| Crystal | Symmetry | Method | CB to CB+1 separation ΔE at the CBM k-point [eV] | Smallest energy separation to the next band among states near the valence band maximum [eV] | Hole effective mass in the lightest direction [m_0] | Maximum eigenvalue of the hole effective-mass tensor [m_0] | abs(Ev↑ − Ev↓) [eV] | VB1–VB2 splitting at the VBM [eV] |
|---|---|---|---|---|---|---|---|---|
| ordered Cd0.75Zn0.25Se | P-43m, no. 215 | r2SCAN | 2.33 | 0.00 | 0.82 | 0.82 | 0.00 | 0.00 |